Simulation summary

compound  system  functional  remark  result
hydroxylated monoclinic HfO₂(1̄11) surface (2.3 terminal OH/nm², 2.3 bridging OH/nm²)  C atom (bonded to 4 C) of intact adsorbed dicobalt hexacarbonyl tert-butylacetylene, adsorption density 0.76 nm⁻²  r2SCAN on r2SCAN+rVV10 geometries  less sure, as electrons probably drifted into a level that the hole pulls down  Bader charge of C (with the core hole, counting its charge) -1.01 e; adsorbate's gain of Bader electrons with the core hole (which overstates the charge transfer) 0.08
dissociation of adsorbed SiHI₂ into adsorbed SiI₂ and H on the N-covered, Si-terminated Mo₃Si(110) surface (14.8 N nm⁻²)  1.35 nm² surface supercell  RPBE//rev-vdW-DF2  not checked against measurements; the surface itself rearranges; the layer rearranges into a lower form than its reference; the layer has a lower arrangement that the search missed; may include a further rebuilding of the surface; the products may have a lower form, or attract  reaction energy (each species adsorbed separately) 1.03 eV
β-Si3N4(0001) with 6.0 OH and 6.0 NH per nm²  one impact of a neutral 50 eV Ar atom, incident along the normal, aimed at a point 0.1 Å from the highest Si atom, on a line that passes 0.96 Å from O 1.2 Å above the top and 1.84 Å from H 1.1 Å above the top, slab at 0 K  r2SCAN molecular dynamics  not checked against measurements; one trajectory, not a mean  rotational and vibrational kinetic energy of the H2O ejected from the front (as it comes clear) 0.73 eV
amorphous multicomponent oxide with In, Ga and Zn cations in a mole ratio of 4:1:1  Zn atom (bonded to 5 O; 3.50 Å from the defect) at interstitial H (charge +1; as a hydroxyl; nearest metals In at 2.5 Å, In at 2.6 Å, In at 2.6 Å, In at 2.7 Å and Ga at 2.8 Å)  r²SCAN  such values missed their lab check; a learned potential made the glass; the sign means little, as η is near 1  quadrupole coupling C_Q of ⁶⁷Zn -18.5 MHz; field-gradient asymmetry η 0.99